Calculated properties

r2SCAN gives O vacancy near the amorphous La<sub>2</sub>O<sub>3</sub>/amorphous SiO<sub>2</sub> interface (a-La<sub>2</sub>O<sub>3</sub> side, 1.8 Å from interface 1, site with 4 La nearest neighbors) (remark: one site in one model; the glass itself may hold the carrier; a lower electronic state wasn't relaxed; the defect moves or rebonds away from this site; not converged with the cell's size; a lower structure may be missing; the same calculation in HSE06 missed its lab check) a transition level above valence band of amorphous La2O3 (+2/0) of 3.63 eV.